Computed values

compound, space group, method, result
C5H8N2O5, P-1, r²SCAN+rVV10, elastic constant C11 34.4 GPa; elastic constant C12 19.7 GPa; elastic constant C13 9.7 GPa; elastic constant C22 106 GPa; elastic constant C23 9.8 GPa; elastic constant C33 24.5 GPa
EuPuN2, R-3m, DFT (r2SCAN), volume 16 A^3/atom
demicheleite-(I) (BiSI), Pnma, r²SCAN+rVV10 shifted to the HSE06 gap, "calculated blueshift of the absorption onset from the bandgap 0.04 eV; threshold energy for direct absorption of 10 per micrometer 2.83 eV; 589 nm absorption coefficient due to k-conserving transitions 0.00 per μm; ideal solar cell efficiency η (thickness L = 0.5 μm, direct absorption) 12.0 %"
CaRh4Sb2, P42/mnm, DFT (r2SCAN), average volume of calcium atoms by Bader partitioning 13.7 Å3; average volume of rhodium atoms by Bader partitioning 18.3 Å3; average volume of antimony atoms by Bader partitioning 21.1 Å3
Rb2YP2S7, C2, r²SCAN+rVV10, calculated bandgap 2.5 eV
LaTeF, P63/mmc, DFT (r2SCAN), fluorine electric field gradient (Vzz) -5.57 ×10²¹ V/m²; electric field gradient asymmetry η at the fluorine nucleus 0.00
barium scandium plutonium oxide BaScPuO6, P-31c, r²SCAN+U, barium electric field gradient (Vzz) -7.42 ×10²¹ V/m²; electric field gradient asymmetry η at the barium nucleus 0.00; Ba quadrupolar coupling constant CQ (absolute value) 42.4 MHz; highest ν_NQR(Ba) 21.2 MHz; scandium electric field gradient (Vzz) 1.49 ×10²¹ V/m²; electric field gradient asymmetry η at the scandium nucleus 0.00
titanium fluoride TiF4, Pnma, r²SCAN+rVV10, elastic constant C44 12.5 GPa; elastic constant C55 10.5 GPa; elastic constant C66 19.3 GPa
La-Y-Ag compound La4YAg5, P4/mmm, DFT (r2SCAN), 450 nm reflectance 45 %; 550 nm reflectance 46 %; 633 nm reflectance 52 %; 650 nm reflectance 53 %
barium lanthanum silicide BaLaSi, Pnma, DFT (r2SCAN), plasma energy 1.52 eV; r.m.s. Fermi speed 2.41 ×10⁵ m/s; ρ0 × λ 55.6 ×10⁻¹⁶ Ω m²; smallest intraband plasma frequency 1.42 eV; highest plasma frequency ωp in any direction 1.66 eV; figure of merit ρλ along the optimal transport axis 47.4 ×10⁻¹⁶ Ω m²
potassium niobium hydride K2NbH6, P-62m, hybrid DFT (HSE06), size of the largest magnetic moment inside any niobium atomic sphere 0.34 Bohr magnetons
La8SbAs3Te4, R-3m, r²SCAN+rVV10, L* 60; a* (CIELAB colour) -4; color parameter b* -2; metric chroma C*ab 5
Ba6Ge2NF, P21/c, r²SCAN+rVV10, elastic constant C46 0.3 GPa
Mg-Ga-Sn compound Mg4GaSn2, I4/mmm, DFT (r2SCAN), calculated bandgap 0.0 eV
Mg3Zr13, Amm2, DFT (r2SCAN), first-neighbor distance r(Mg–Mg) 3.04 Å; distance between the nearest magnesium and zirconium atoms 3.07 Å; first-neighbor distance r(Zr–Zr) 3.09 Å
MgNpBr6, C2/m, r²SCAN+rVV10, distance between the nearest magnesium and bromine atoms 2.66 Å; distance between the nearest neptunium and bromine atoms 2.73 Å
Pt-Ag-Au compound Pt2Ag3Au3, Immm, DFT (r2SCAN), 5d-projected electron count per Pt site in the occupied bands 9.2; DOS-weighted average of E − EF over occupied Pt 5d states -2.45 eV; 4d-projected electron count per Ag site in the occupied bands 9.8; DOS-weighted average of E − EF over occupied Ag 4d states -4.52 eV; 5d-projected electron count per Au site in the occupied bands 9.8; DOS-weighted average of E − EF over occupied Au 5d states -4.28 eV
francium uranium chloride Fr2UCl6, P-3m1, r²SCAN+U, E_f -2.3 eV/atom
Mg3Ir3Si8, F-43m, DFT (r2SCAN), 450 nm reflectance 39 %; 550 nm reflectance 43 %; 633 nm reflectance 50 %; 650 nm reflectance 50 %
lithium nickel palladium hydride Li2NiPdH6, Fm-3m, DFT (r2SCAN), imaginary part of the interband dielectric function at 0.5 eV 83; imaginary part of the interband dielectric function at 0.75 eV 20; imaginary part of the interband dielectric function at 1 eV 11; imaginary part of the interband dielectric function at 1.25 eV 8.2; imaginary part of the interband dielectric function at 1.5 eV 7.4; imaginary part of the interband dielectric function at 2 eV 15
Sr-Au-Al compound SrAu3Al4, P4/mmm, DFT (r2SCAN), distance between the nearest gold and aluminum atoms 2.59 Å; distance between the nearest strontium and gold atoms 3.36 Å
Zr-Ti-Sn compound ZrTi6Sn4, R-3m, DFT (r2SCAN), "relative change in magnetic moment per unit volumetric strain, (dM/M)/(dV/V) 2.52; bulk modulus of elasticity 108 GPa"
C14H10F3NO, P-1, r²SCAN+rVV10, density-of-states mass of conduction electrons 8.2 m_0; effective conduction band density of states (300 K) 5.9e+20 cm⁻³; gap to the next-higher conduction band 0.00 eV; hole effective mass mh* 15 m_0; hole DOS effective mass 10 m_0; VB effective density of states at room temperature 8.1e+20 cm⁻³
copper tungsten oxide CuWO4, P21/c, DFT (r2SCAN), magnitude of the spin contribution to the copper magnetic moment in the presence of SOC 0.65 Bohr magnetons